Simulation summary

According to r²SCAN+rVV10 shifted to the HSE06 gap, KNa$_3$Al$_4$Se$_6$ (space group C2/m, monoclinic) has a refractive index at 589 nm (perpendicular to the ab plane) of 2.39, a refractive index at 589 nm (along a) of 2.43 and a refractive index at 589 nm (along b) of 2.43.
At the r²SCAN shifted to the HSE06 gap level, Nb4Co5As5 (space group I-4) shows a refractive index at 589 nm (across c) of 5.31 and a refractive index at 589 nm (along c) of 5.43.
At the r²SCAN+rVV10 shifted to the HSE06 gap level, C$_6$H$_8$N$_{12}$Zn (space group P$\bar{1}$, triclinic) shows a refractive index at 589 nm (at 38° from a) of 1.65, a refractive index at 589 nm (at 42° from c) of 1.69 and a refractive index at 589 nm (at 31° from b) of 2.01.
According to r²SCAN shifted to the HSE06 gap, Li$_2$CaTiO$_4$ (space group I$\bar{4}$2m, tetragonal) has a refractive index at 589 nm (across c) of 1.89 and a refractive index at 589 nm (along c) of 1.88.
According to r²SCAN shifted to the HSE06 gap, FrLiSnF$_6$ (space group P312, trigonal) has a refractive index at 589 nm (across c) of 1.44 and a refractive index at 589 nm (along c) of 1.43.
At the r²SCAN shifted to the HSE06 gap level, Zr2OsPdSb2 (space group I-42d) shows a refractive index at 589 nm (across c) of 5.41 and a refractive index at 589 nm (along c) of 5.34.
At the r²SCAN+rVV10 shifted to the HSE06 gap level, K2CdTe2 (space group Ibam) shows a refractive index at 589 nm (along a) of 2.36, a refractive index at 589 nm (along b) of 2.38 and a refractive index at 589 nm (along c) of 2.47.
At the r²SCAN shifted to the HSE06 gap level, Y$_3$InO$_6$ (space group R$\bar{3}$, rhombohedral) shows a refractive index at 589 nm (across c) of 1.93 and a refractive index at 589 nm (along c) of 1.92.
According to r²SCAN shifted to the HSE06 gap, LiAcIrO5 (space group C2/c) has a refractive index at 589 nm (along b) of 3.11, a refractive index at 589 nm (nearly perpendicular to the bc plane) of 3.23 and a refractive index at 589 nm (at 8° from c) of 3.41.
According to r²SCAN shifted to the HSE06 gap, MgIn$_2$IrO$_6$ (space group R3, rhombohedral) has a refractive index at 589 nm (across c) of 1.90 and a refractive index at 589 nm (along c) of 2.59.
According to r²SCAN+rVV10 shifted to the HSE06 gap, Hg(ClO$_3$)(OH) (space group Pbcm, orthorhombic) has a refractive index at 589 nm (along a) of 1.80, a refractive index at 589 nm (along b) of 1.75 and a refractive index at 589 nm (along c) of 1.92.
According to r²SCAN shifted to the HSE06 gap+SOC, TlY(SO$_4$)$_2$ (space group P$\bar{3}$m1, trigonal) has a refractive index at 589 nm (across c) of 1.64 and a refractive index at 589 nm (along c) of 1.66.
According to r²SCAN+U shifted to the HSE06 gap, o-LiMnO$_2$ has a refractive index at 589 nm (along a) of 2.28, a refractive index at 589 nm (along b) of 1.94 and a refractive index at 589 nm (along c) of 2.10.
According to r²SCAN shifted to the HSE06 gap, GaSiO$_3$ (space group P$\bar{3}$1m, trigonal) has a refractive index at 589 nm (across c) of 1.79 and a refractive index at 589 nm (along c) of 1.84.
According to r²SCAN+U shifted to the HSE06 gap, NiGaTeO6 (space group P-31c) has a refractive index at 589 nm (across c) of 1.38 and a refractive index at 589 nm (along c) of 0.63.
According to r²SCAN shifted to the HSE06 gap, K$_4$ThO$_4$ (space group C2/m, monoclinic) has a refractive index at 589 nm (at 29° from a) of 1.75, a refractive index at 589 nm (along b) of 1.77 and a refractive index at 589 nm (at 60° from c) of 1.81.